AgC₃O₂N₄H₃ in P1̄, No. 2 by r²SCAN+rVV10 => mean Bader charge (Ag) 0.67 e, mean Bader charge (C) 1.05 e, mean Bader charge (O) -1.24 e, mean Bader charge (N) -0.45 e, mean Bader charge (H) 0.16 e
Bi₂PtSr₂ in C2/m, No. 12 by HSE06 => computed band gap 0.00 eV
Zr₆Ge₂Si in P6̄2m, No. 189 by r2SCAN => resistivity times mean free path along worst axis 63.5 ×10⁻¹⁶ Ω m²
Ga₂Zn₈Ag in C2/m, No. 12 by r2SCAN => electrons per atom (filled shells, Ag 4d) 9.8, band centre from the Fermi level (filled shells, Ag 4d) -5.78 eV, electrons per atom (filled shells, Zn 3d) 10, band centre from the Fermi level (filled shells, Zn 3d) -7.93 eV, electrons per atom (filled shells, Ga 4s) 1.6, band centre from the Fermi level (filled shells, Ga 4s) -6.76 eV
ordered Rb₁.₅Li₀.₅CrO₄ in P3̄m1, No. 164 by r2SCAN => distance to the next valence band 0.00 eV
Sc3Ru3AlGe2 in P-62m by r2SCAN => colour CIELAB (L*) 76, colour CIELAB (a*) 3, colour CIELAB (b*) 2, colour CIELAB (C*) 3
Ga₆RhCa₂ in C2/m, No. 12 by r2SCAN => nearest neighbours (Rh–Ga) 2.52 Å, nearest neighbours (Ca–Ga) 3.03 Å
Co₁₀FeMn₄Si₅ in R3̄m, No. 166 by r2SCAN => log moment slope with log volume 0.27, hydrostatic bulk modulus 236 GPa
AmCs₃Sb₂O₆ in P3̄m1, No. 164 by r2SCAN => site moments (Am) 5.46 μB
Mn₂CoO₆ in C2/m, No. 12 by r²SCAN+U+rVV10 => elastic constant (C46) 53.9 GPa
LiN₂H₈B in Cc, No. 9 by r²SCAN+rVV10 => mean Bader charge (Li) 0.89 e, mean Bader charge (B) 1.77 e, mean Bader charge (N) -0.82 e, mean Bader charge (H) -0.13 e
ruthenarsenite (ruthenium arsenide) by r2SCAN (remark: metallic, and in good metals electrons carry most of the heat) => bulk over shear modulus 2.21, longitudinal sound speed 5.61 km/s, transverse sound speed 2.98 km/s, mean sound speed 3.33 km/s, Debye temperature 400 K, minimum lattice thermal conductivity 1.0 W/(m K)